First-principles data

r2SCAN-D4//ωB97X-D3(BJ) predicts that the gas-phase ion-pair formation e⁻ + SiH2MeCl → SiH2Cl⁺ + CH3⁻ + e⁻ (remark: not checked against measurements) has a thermodynamic energy threshold E_thr at 0 K of 11.74 eV.
ωB97M-V//ωB97X-D3(BJ) gives the gas-phase dissociative ionization e⁻ + ZnMe(tBu) → ZnMe + tBu⁺ + 2 e⁻ (remark: not checked against measurements) a thermodynamic energy threshold E_thr at 0 K of 9.16 eV.
PBE0-D3(BJ)//ωB97X-D3(BJ) gives the gas-phase ion-pair formation e⁻ + AlMe2(NEtMe) → AlMe(NEtMe)⁺ + CH3⁻ + e⁻ (remark: not checked against measurements) a thermodynamic energy threshold E_thr at 0 K of 9.40 eV.
PBE0-D3(BJ)//ωB97X-D3(BJ) predicts that the O⁻ + Sc(OH)⁺ ion-pair channel of gas-phase ScO(OH) under electron impact (remark: not checked against measurements) has a thermodynamic energy threshold E_thr at 0 K of 11.34 eV.